DFT results

1. HgPdAu6 in I4/mmm: BLYP (remark: doubtful) density of states within about 0.2 eV of the Fermi energy 0.334 states/eV per atom
2. Rb4PbP2 in R-3m: HISS lowest Γ-point phonon frequency excluding acoustic modes (imaginary reported as negative) -241.8 cm^-1
3. Cu2 In1 Ta1 in Fm3̄m: MACE-MPA-0 (machine-learned potential) (remark: without LO-TO splitting) top zone-centre optical mode 181 cm^-1
4. Cu1 Ga3 In2 O6 in C2/m, -1.5% biaxial strain in the (001) plane: r2SCAN lattice parameter a 5.073 angstrom, lattice constant b 8.761 angstrom, c-axis lattice parameter 6.606 angstrom, volumetric mass density 6.997 g/cm^3, mean nearest-neighbour distance 2.008 angstrom, smallest first-neighbour distance of oxygen 1.935 angstrom
5. Ba2 F6 Sn1 in Immm: r2SCAN V/N 18.6 Å^3/atom
6. Hf2FeCu in Fm-3m: HSE06 calculated energy band gap 0.00 eV
7. Cu1 Ru5 in P6̄2m, on the lattice of Ru5Pt: HSE06 calculated energy band gap 0.00 eV
8. Ce1 Pd2 Sb2 Zr1 in P3̄m1: PBEsol (remark: not the ground state) bulk modulus 102 GPa
9. B2 AuMg in Pm-3m, +2.25% biaxial strain in the (001) plane, other dimensions held: HSE06 density of states within about 0.2 eV of the Fermi energy 0.255 states/eV per atom, mean carrier speed at the Fermi energy 15.27 10⁵ m/s, E_strain 10.00 meV/atom, average of the two in-plane principal stresses (tension taken as positive) 3.929 GPa
10. F2 O6 P2 Ti1 in P3̄: MS1 (remark: doubtful: it includes the strain energy of another functional's geometry) formation energy -2.68 eV atom⁻¹
11. Hf2 N4 Ta1 Zr1 in P3m1: r2SCAN phonon-limited basal-plane resistivity at 300 K 112.5 μΩ·cm, c-axis electron-phonon resistivity at 300 K 17.42 μΩ·cm, electron-phonon mass enhancement parameter λ 0.583, average distance an electron travels between collisions at 300 K 4.634 nm
12. Al1 Nb2 in I4/mmm: HSE06 calculated energy band gap 0.00 eV; vs expt.: Al1 Nb2 (P42/mnm): band gap 0 eV (a metal, no gap)
13. Pd3 Ru1 in Pm3̄m: PBEsol Debye temperature (elastic) 391.4 K
14. ZnAg in R-3m: r²SCAN+D3(BJ)-ATM+SOC calculated energy band gap 0.00 eV; vs expt.: ZnAg (phase not stated): band gap 0 eV (metallic, no gap)
15. Lu1 O6 Sr2 W1 in C2/m, +4.5% shear strain between [100] and [010]: HSE12 density of states within about 0.2 eV of the Fermi energy 0.253 states/eV per atom, E_strain 4.916 meV/atom, shear stress 1.704 GPa
16. ScYAl2N4 in P2/m: PET-OMAD-S (machine-learned potential) G_VRH 117.0 GPa, modulus of elasticity (Hill average) 292.9 GPa, Poisson's ratio ν_H in the Hill approximation 0.252, isotropic aggregate V_P 8.562 km s⁻¹, transverse sound velocity v_t of the polycrystalline aggregate 4.927 km s⁻¹, Debye temperature (elastic) 743.8 K